DFT results

interstitial H near the SiO2/Si(110) interface, 3.4 Å on the Si side of interface 2, coordinated by 2 Si at charge +1 and by 1 Si at charge -1 by TASK (remark: one site in one model; a metastable level in HSE06; its depth differs with its charge; the same calculation in HSE06 missed its lab check) => transition level above valence band of Si (+1/0) 0.69 eV, transition level above valence band of Si (0/-1) 0.83 eV